crystal; space group; method; remark; net magnetic moment [μB per atom]
Mn3Pr4GeO12; P21; r²SCAN+U; 4f moments left out; 0.00
TaTe2Br6; C2/m; r2SCAN; -; 0.00
PtCuAl3; P3m1; r²SCAN+rVV10; -; 0.00
InScRb2Cl6; Fm-3m; r²SCAN+rVV10; -; 0.00
double perovskite Ba2ScTaO6; Fm-3m; PBE; -; 0.00
WTc2Si; Fm-3m; rev-vdW-DF2; -; 0.00
Ta2BaO6; P4/mmm; r2SCAN; -; 0.00
MgK2Br4; I4/mmm; r2SCAN; -; 0.00
Ga2PtK; R-3m; r²SCAN+rVV10; -; 0.00
RhCrCaO4; P21/m; r²SCAN+U; -; 0.00
Co2CuO4; I41/amd; r²SCANh; -; 0.00
PdSe4Cl2; I4mm; r²SCAN+rVV10; -; 0.00
Zn2YCsPo4; P-3m1; r2SCAN; -; 0.00
α-NiS; P63/mmc; r2SCAN; -; 0.00
Cs2NaAgBr6; I4/m; r²SCAN+rVV10; -; 0.00
SnZn4Rh6Na; I4/mmm; r2SCAN; -; 0.00
NaO2; P21/c; PBE; -; 0.33
NiGeSe; Pca21; r2SCAN; -; 0.00
BiIn5AuAg2; I-4m2; r2SCAN; -; 0.00
Ba2K2S3; I213; r2SCAN; -; 0.00
TiCl3; P-1; r²SCAN+U+rVV10; -; 0.00
PbCsI3; P21/m; r²SCAN+rVV10; -; 0.00
Co3AsO6; R3; r²SCAN+U; -; 0.00
Mn2AsBr; R-3m; r²SCAN+U+rVV10; -; 0.00
TaRbN2; R-3m; PBE; -; 0.00
CaCuP; P63/mmc; HSE06; -; 0.00
ZnGeF6; R3; HSE06; -; 0.00
K2P4O11; C2; r2SCAN; -; 0.00
VCr4TlS8; C2/m; r2SCAN; -; 0.71
Ba5PdPb2; Fmmm; r2SCAN; -; 0.00
Zr3N3SCl; R-3m; r²SCAN+rVV10; -; 0.00
NiMgH3; Pm-3m; PBEsol; -; 0.00